DFT results

[r²SCAN+rVV10 with HSE06 band edges] chalcopyrite AgInTe2, Ni substitutional on In, in the growth that favours it most: midgap formation energy = 0.93 eV
[HSE06 hybrid DFT] Be2PN3 (space group Cmc21), Cu on Be's site: transition level ε(0/1+) measured from the VBM = 0.71 eV, transition level ε(0/1+) measured down from the CBM = 5.62 eV, transition level ε(1-/0) measured from the VBM = 2.79 eV, transition level ε(1-/0) measured down from the CBM = 3.54 eV
[r2SCAN meta-GGA] Ca3Tl (space group Fm-3m), (111) surface, ending in half a plane of Ca over Ca and Tl: vacuum work function = 2.80 eV
[r²SCAN with HSE06 band edges] trigonal ordered Ge0.25Si0.75O2 (space group P3221), P substitutional on Si, site 3a at 0.73 0 2/3, in the growth that favours it most: E_form at the VBM (q = +1) = -3.51 eV, E_form at the VBM (q = 0) = 1.97 eV, E_form at the VBM (q = -1) = 6.83 eV
[r2SCAN meta-GGA] rutile TiO2 (space group P42/mnm), O monovacancy adjacent to an O monovacancy (remark: sensitive to the host's soft mode; v_O–v_O(+4) may not be converged): lowest energy found at a separation of 3.96 Å relative to the nearest-neighbor pair (charge state +4) = 2.31 eV, lowest energy found at a separation of 4.45 Å relative to the nearest-neighbor pair (charge state +4) = 0.06 eV
[r2SCAN meta-GGA] triclinic Pd13B2(-2 1 2) slab (space group P-1), terminated by Pd13B2 over Pd13B2: isotropic surface stress f (tensile positive) = 2.4 N/m
[r2SCAN meta-GGA] tetragonal Pt2PdSn(1 0 0) slab (space group P4/mmm), terminated by PtPd over PtSn and, on the other side, terminated by PtSn over PtPd: average surface energy = 1.81 J/m2, directionally averaged mean tensile surface stress f = 2.0 N/m
[r2SCAN meta-GGA] tetragonal RbNa2NiO2(1 0 1) slab (space group I4/mmm), terminated by a half-occupied layer of Rb over Na (remark: The ionisation energy lies outside the usual range, so it may be wrong): surface energy = 0.43 J/m2
[DD-RSH-CAM] chalcopyrite CdGeAs2 (space group I-42d), Li substitutional on Cd: transition level ε(1-/0) measured from the VBM = 0.01 eV, transition level ε(1-/0) measured down from the CBM = 0.58 eV
[r²SCAN+rVV10] HfNBr (space group Pmmn), (001) surface, ending in Br over Hf: surface energy = 0.12 J/m2
[HSE06 hybrid DFT] high-temperature GeS2, Co substitutional on Ge, site 4e at 0.33 0.15 0.72: transition level ε(0/1+) measured from the VBM = 0.04 eV, transition level ε(0/1+) measured down from the CBM = 3.43 eV, transition level ε(1-/0) measured from the VBM = 1.02 eV, transition level ε(1-/0) measured down from the CBM = 2.45 eV, transition level ε(2-/1-) measured from the VBM = 2.25 eV, transition level ε(2-/1-) measured down from the CBM = 1.22 eV
[r2SCAN meta-GGA] orthorhombic HfO2 (space group Pca21), interstitial Cr diffusion, polar orthorhombic, q = 0, unpaired electrons: 2 (remark: If the spin changes on the way, to 4 unpaired electrons, the barrier in r2SCAN could be as low as 1.75 eV; If the spin changes on the way, to 4 unpaired electrons, the barrier in HSE06 could be as low as 1.60 eV): migration energy (Em) parallel to [0 0 1] = 2.30 eV, upper-bound migration barrier for 2D percolation within the (0 1 0) plane = 2.51 eV, migration barrier ΔEm in all three dimensions (upper limit) = 3.48 eV
[r2SCAN meta-GGA] SrPdP (space group P63/mmc), (0001) surface, ending in half a plane of Sr over PdP: vacuum work function = 1.71 eV
[r²SCAN+rVV10 with HSE06 band edges] monoclinic Mg3TeSe2 (space group Cc), F substitutional on Se, site 4a at 0.39 0.25 0.63: emission FWHM at 300 K for hole capture in charge state 0 = 0.61 eV
[r2SCAN meta-GGA] zinc-blende InP (space group F-43m), O on P's site next to a vacancy of P (remark: the host may rearrange around O_P–v_P(0)): association energy for (O(P)-V(P)) (q = 0) from O(P) (q = +1) + V(P) (q = -1) (energy released on pairing) = 0.73 eV
[r²SCAN+rVV10] monoclinic Cs(NH3)OH(0 0 1) slab (space group P21/c), terminated by H (out of CsH2) over H, N, a half-occupied layer of H, N, H, Cs, a half-occupied layer of H, H, CsH (out of CsH2) and H: outward relaxation of surface H atoms relative to the slab center = 0.17 Å